Computed values

crystal; symmetry; case; method; remark; surface energy per unit area [J m⁻²]
Sc4AlN5; #12; (100) facet, 18.2 Å film; LDA; doubtful: it includes the strain energy of another functional's geometry; 3.67